Simulation summary

compound & symmetry & system & method & principal component of A(¹⁴N) with the smallest absolute value [MHz] & nitrogen-14 hyperfine interaction tensor eigenvalue with the middle absolute value [MHz] & largest-magnitude principal value of the ¹⁴N hyperfine tensor [MHz] & core contribution to A$_{iso}$(¹⁴N) [MHz] \\
\hline
wurtzite AlN & P6$_3$mc, No. 186 & zirconium-sulfur pair ($\mathrm{Zr_{Al}}$–$\mathrm{S_{N}}$), charge 0, spin 1, about C3v symmetry, nucleus: N with 4 Al at 1.92 to 1.96 Å and 1 Zr at 2.46 Å, 2.46 Å from the atom with the most spin & DFT-HSE06 & -0.61 & -0.61 & -2.68 & -0.58 \\
alpha-GaN & - & substitutional osmium on the gallium site ($\mathrm{Os_{Ga}}$), charge +2, spin 1/2, about Cs symmetry, nucleus: N with 1 Os at 1.88 Å and 3 Ga at 2.02 to 2.06 Å, 1.88 Å from the atom with the most spin, mean of 2 alike & DFT-HSE06 & -3.72 & -4.63 & 8.51 & -3.14 \\